DFT results

Compound  Space group  System  Functional  Remark  Result
VAl4O7  Cmcm  Ta substituting for V, 1 in 4  r2SCAN+D3(BJ)  doubtful: it includes the strain energy of another functional's geometry  substitution energy E_sub 2.94 eV
ZrRh3Ge2  P63/mmc  neutral Rh vacancy (11-fold site), 36-atom cell  DFT (PBEsol)  -  average DOS within approximately ±0.4 eV of the Fermi level 0.431 states/eV per atom